We ran r2SCAN on HSE06 geometries on Ag$_\text{Ga}$ in InGaZnO$_4$ [P2/m] (Ga and Zn ordered in rows, charge +1, spin 1/2, about Cs symmetry, nucleus: O with 2 Zn at 1.99 to 2.00 Å, 1 Ga at 2.14 Å and 1 Ag at 2.25 Å, with the most spin) and found that its quadrupolar coupling constant χ of oxygen-17 is -9.24 MHz and its N↑ − N↓ in the atom's Voronoi cell is 0.484 electrons.